Within r2SCAN+rVV10, a lone Al adatom on an Mn-doped Al(111) surface (1/4 of top-layer sites substituted) (remark: not checked against measurements; the adatom is metastable, as it's lower once it enters or rearranges the surface; the adatom is partly embedded, or the surface buckles under it; the added element's arrangement is assumed) is found to have an Ea for hopping along the fast-diffusion direction of 0.094 eV and a barrier for replacement of a surface-layer atom by the adatom (exchange process) of 0.461 eV.
a single W adatom on Cu(100) with Au in a quarter of its top layer was studied in GGA-PBEsol (remark: not checked against measurements; the adatom is metastable, as it's lower once it enters or rearranges the surface; it may sink or react before it hops; the adatom is partly embedded, or the surface buckles under it; functionals disagree on its spin; the added element's arrangement is assumed), where its Ea for hopping along the fast-diffusion direction equals 0.684 eV and its barrier for replacement of a surface-layer atom by the adatom (exchange process) equals 0.112 eV.
the Mo monomer on a monolayer of Ru strained pseudomorphically to W(110) was studied in GGA-PBEsol (remark: not checked against measurements; a lower route may have been missed; the clean slab's structure differs between functionals; the added element's arrangement is assumed), where its Ea for hopping along the fast-diffusion direction equals 0.713 eV and its barrier for replacement of a surface-layer atom by the adatom (exchange process) equals 0.736 eV.
one adsorbed Co atom on a (0001)-oriented Ru substrate compressed by 1.5% along both in-plane directions was studied in r2SCAN+rVV10 (remark: not checked against measurements), where its Ea for hopping along the fast-diffusion direction equals 0.165 eV.